## AlW4Mo5 (P4/mmm), constrained to the Ta5W4Al lattice
DFT (r2SCAN) results
DOS near EF (about ±0.2 eV): 0.781 states/eV per atom
isotropic shear modulus μ (Hill approximation): 85.80 GPa
Young's modulus E in the Hill approximation: 223.9 GPa
elastic stiffness constant C11: 335.9 GPa
elastic stiffness constant C12: 114.0 GPa
elastic stiffness constant C13: 135.8 GPa

## PtSr2CdO5 (Immm)
DFT-LDA results
DOS near EF (about ±0.2 eV): 0.190 states/eV per atom